- C28H20CuN6O8S2 in P-1: r2SCAN+rVV10 m* of holes at 8° from the a-axis 15 m0, effective hole mass at 8 degrees from the direction perpendicular to the a–c plane 16 m0
- TbTmO4H2 in Pm: r²SCAN hole effective mass along a 0.92 m0, b-axis hole effective mass 1.4 m0, effective hole mass along the ab-plane normal 14 m0
- InRb3I4 in Cmmm: r2SCAN+rVV10 effective mass of holes in the c direction 3.6 m0, b-axis hole effective mass 4.0 m0, hole effective mass along a 5.4 m0
- RbAgPuCl6 in P-31c: r2SCAN+rVV10 m_h* (ab plane) 12 m0
- Zr5CaBa4O15 in P4/m: r²SCAN m_h* (ab plane) 2.5 m0, effective mass of holes in the c direction 1.9 m0
- MoAl6Sr4O16 in I-4m2: r²SCAN m_h* (ab plane) 2.1 m0, effective mass of holes in the c direction 1.9 m0
- BiPb2LiTe4 in P2/m: r2SCAN+rVV10 hole eff. mass (5° from [101]) 0.37 m0, b-axis hole effective mass 0.52 m0, hole eff. mass (5° from [10−1]) 0.75 m0
- SnIn4S7 in Pc: r2SCAN+rVV10 hole eff. mass (12° from [10−1]) 1.5 m0, b-axis hole effective mass 1.9 m0, hole eff. mass (19° from [101]) 5.9 m0
- C10H6F4I2N2S in P-1: r2SCAN+rVV10 hole eff. mass (17° from [11−1]) 3.3 m0, hole eff. mass (23° from [1−1−1]) 7.5 m0, hole eff. mass (18° from [111]) 8.4 m0
- CoRb3O4 in Imm2: r2SCAN+U hole effective mass along a 3.0 m0, b-axis hole effective mass 6.8 m0, effective mass of holes in the c direction 12 m0
- KCaH3 in Pnma: r²SCAN hole effective mass along a 15 m0, b-axis hole effective mass 21 m0, effective mass of holes in the c direction 26 m0
- AlCoLa2O6 in R-3: r2SCAN+U m_h* (ab plane) 4.9 m0, effective mass of holes in the c direction 3.2 m0
- IrPdSr2O6 in C2/m: r²SCAN hole mass 4° off the c-axis 1.1 m0, b-axis hole effective mass 3.8 m0, hole mass 4° off the bc-plane normal 12 m0
- Ba2CuF6 in C2/m: r²SCAN b-axis hole effective mass 3.9 m0
- Bi2Ca4O in P21/m: r2SCAN+rVV10 hole eff. mass (20° from [101]) 0.16 m0, m_h* along [10−1] 1.0 m0, b-axis hole effective mass 1.5 m0
- ScCdLiF6 in P-31c: r²SCAN m_h* (ab plane) 3.8 m0, effective mass of holes in the c direction 2.6 m0
- V2ScGdO8 in I-4m2: r²SCAN m_h* (ab plane) 4.0 m0, effective mass of holes in the c direction 7.4 m0
- AgCs2Cl7 in I4/mmm: r2SCAN+rVV10 m_h* (ab plane) 2.2 m0, effective mass of holes in the c direction 1.3 m0
- NpCrYO6 in P-31c: r²SCAN m_h* (ab plane) 3.0 m0, effective mass of holes in the c direction 2.8 m0
- Tl4PoSe4 in C2/m: r2SCAN+rVV10 hole eff. mass (2° from [10−1]) 0.29 m0, b-axis hole effective mass 0.31 m0, hole eff. mass (15° from [101]) 0.58 m0
- Tl6BrCl5 in C2/m: r2SCAN+rVV10 hole eff. mass (3° from [10−1]) 0.45 m0, b-axis hole effective mass 0.47 m0, hole eff. mass (3° from [101]) 0.49 m0
- Th2BeSrN4 in Cmcm: r²SCAN hole effective mass along a 0.78 m0, b-axis hole effective mass 1.5 m0, effective mass of holes in the c direction 5.8 m0
- C4H8N2OS in P21/c: r2SCAN+rVV10 b-axis hole effective mass 11 m0, effective mass of holes in the c direction 12 m0
- NiGdO2 in C2/m: r2SCAN+U b-axis hole effective mass 1.8 m0, m* of holes at 3° from the a-axis 4.4 m0, hole effective mass at 3 degrees from the direction perpendicular to the ab plane 18 m0
- ZrHfO4 in I41/a: r²SCAN m_h* (ab plane) 3.0 m0, effective mass of holes in the c direction 1.1 m0
- La2SrGeN4 in Cmcm: r²SCAN hole effective mass along a 1.1 m0, effective mass of holes in the c direction 2.9 m0, b-axis hole effective mass 9.8 m0
- C22H36MnN6O12 in P-1: r2SCAN+rVV10 b-axis hole effective mass 11 m0
- RbAgTe in Pmma: r2SCAN+rVV10 b-axis hole effective mass 0.45 m0, effective mass of holes in the c direction 1.2 m0, hole effective mass along a 1.2 m0
- RbRuS2O8 in C2/m: r²SCAN hole effective mass along a 4.8 m0, b-axis hole effective mass 6.7 m0
- CuAu-ordered InAlAs2 in P-4m2: r2SCAN+rVV10 m_h* (ab plane) 0.36 m0, effective mass of holes in the c direction 0.49 m0
- Ti2Pr2O5S2 in I4/mmm: r²SCAN m_h* (ab plane) 0.46 m0
- Ir4La9RbO24 in I4/m: r²SCAN m_h* (ab plane) 4.7 m0